{"compound": "CaO4RaSi", "space_group": "Pnma", "method": "r2SCAN", "net magnetic moment [μB/atom]": 0.00}
{"compound": "As3Sb3Se16W8", "space_group": "P3", "method": "r2SCAN+D4", "net magnetic moment [μB/atom]": 0.00}
{"compound": "Fe2O9W2", "space_group": "Cmmm", "method": "r2SCAN", "net magnetic moment [μB/atom]": 0.00}
{"compound": "Pd6InBi11", "space_group": "C2", "method": "r2SCAN", "net magnetic moment [μB/atom]": 0.00}
{"compound": "ZnW2O6", "space_group": "Pmn21", "method": "r2SCAN+U", "net magnetic moment [μB/atom]": 0.00}
{"compound": "KTi6Bi4Sb4", "space_group": "P6/mmm", "method": "r2SCAN+rVV10", "net magnetic moment [μB/atom]": 0.00}
{"compound": "AgPrTe2", "space_group": "P-421m", "method": "r2SCAN+rVV10", "remark": "4f moments left out", "net magnetic moment [μB/atom]": 0.00}
{"compound": "ReSSe", "space_group": "P-1", "method": "r2SCAN+rVV10", "net magnetic moment [μB/atom]": 0.00}
{"compound": "As4Se8Si", "space_group": "F-43m", "method": "r2SCAN+rVV10", "net magnetic moment [μB/atom]": 0.00}
{"compound": "Co2Mg7O9", "space_group": "I4/mmm", "method": "r2SCAN+U", "net magnetic moment [μB/atom]": 0.00}
{"compound": "ErNb4Se8", "space_group": "P63/mmc", "method": "r2SCAN+rVV10", "remark": "4f moments left out", "net magnetic moment [μB/atom]": 0.00}
{"compound": "inverse spinel Ga2MnO4", "space_group": "P4122", "method": "r2SCAN+U", "net magnetic moment [μB/atom]": 0.00}
{"compound": "Ir2SSnTe2", "space_group": "Pc", "method": "r2SCAN+rVV10", "net magnetic moment [μB/atom]": 0.00}
{"compound": "O16Si3V10", "space_group": "R-3m", "method": "r2SCAN", "net magnetic moment [μB/atom]": 0.00}
{"compound": "Al3Br2Li5Se6", "space_group": "I-43m", "method": "r2SCAN+rVV10", "net magnetic moment [μB/atom]": 0.00}
{"compound": "Li2Se3SiTeZn", "space_group": "Pmn21", "method": "r2SCAN+rVV10", "net magnetic moment [μB/atom]": 0.00}
{"compound": "C12CrFe11O36", "space_group": "P-1", "method": "r2SCAN+U", "net magnetic moment [μB/atom]": 0.00}
{"compound": "Te8V9", "space_group": "P3m1", "method": "r2SCAN", "net magnetic moment [μB/atom]": 0.29}
{"compound": "Pd20Sb7", "space_group": "R-3", "method": "r2SCAN", "net magnetic moment [μB/atom]": 0.00}
{"compound": "ilmenite-type NaNbO3", "space_group": "R-3", "method": "HSE06", "net magnetic moment [μB/atom]": 0.00}
{"compound": "AcAtCr15O64Sr15", "space_group": "P-4", "method": "r2SCAN", "net magnetic moment [μB/atom]": 0.00}
{"compound": "AuBiCl4", "space_group": "P4122", "method": "r2SCAN", "net magnetic moment [μB/atom]": 0.00}
{"compound": "Na6Zr14N21", "space_group": "P-3", "method": "r2SCAN", "net magnetic moment [μB/atom]": 0.00}
{"compound": "MoS4W", "space_group": "Pm", "method": "vdW-DF3-opt2", "net magnetic moment [μB/atom]": 0.00}
{"compound": "Al59Mo10Ti11", "space_group": "P2/m", "method": "r2SCAN", "remark": "the magnetic order is undecided", "net magnetic moment [μB/atom]": 0.02}
{"compound": "C2HgPS2Ta4", "space_group": "P-6m2", "method": "r2SCAN", "net magnetic moment [μB/atom]": 0.00}
{"compound": "La4Y26HgN30", "space_group": "Pmmm", "method": "r2SCAN", "net magnetic moment [μB/atom]": 0.00}
{"compound": "α-NbO2", "method": "r2SCAN", "net magnetic moment [μB/atom]": 0.00}
{"compound": "Ge2Hf3", "space_group": "Cmmm", "method": "r2SCAN", "net magnetic moment [μB/atom]": 0.00}
{"compound": "Cu2NaScSe6Si2", "space_group": "C2", "method": "r2SCAN+rVV10", "net magnetic moment [μB/atom]": 0.00}
{"compound": "AlCo3O6", "space_group": "R3", "method": "r2SCAN", "net magnetic moment [μB/atom]": 0.00}
{"compound": "Hg4N10Zr11", "space_group": "R-3m", "method": "r2SCAN", "net magnetic moment [μB/atom]": 0.00}